Calculations on monoclinic intermetallic Y₈IrAu₂ (space group C2/m) with r2SCAN yield a g(EF) of 0.54 per eV per atom.
Experimentally, Mn3C (Pnma) has a density of 7.53 g/cm³ (X-ray). With r2SCAN, we obtain for orthorhombic manganese carbide Mn₃C (space group Cmcm) a G-modulus of 76.8 GPa, a Young modulus of 187 GPa, a Poisson's ratio ν of 0.22, a crystal density of 6.90 g/cm^3, a hydrostatic bulk modulus of 107 GPa and a Ranganathan–Ostoja-Starzewski anisotropy index of 0.94.
With r2SCAN, we obtain for monoclinic intermetallic Ba₃Zn₂Ga₃ (space group C2/m) a volume of 29.9 Å³ per atom.
With r2SCAN, we obtain for tetragonal intermetallic Y₃RuRh₂ (space group P4/mmm) an unscreened plasma energy of the conduction electrons of 5.02 eV, a lowest bare plasma energy over all polarisations of 4.94 eV, a lowest bulk plasmon energy of 11.40 eV, a plasmonic FOM (−Re ε/Im ε) at 633 nm of 0.30, a solar absorptivity of the opaque material of 41 % and a visible light transmission (VLT) through a 10 nm film of 40 %.